CeAlH6 [R-3] was studied in r2SCAN, where its Js equals 0.16 T.

Sr2Ca [P-3m1] was studied in r2SCAN, where its Js equals 0.002 T and its spin polarization at the Fermi level equals 9 %.

Rb4U3S10 [Cmmm] was studied in r²SCAN+rVV10, where its Js equals 0.023 T.

Within r2SCAN, K6CuF12 [R-3] is found to have a Js of 0.17 T.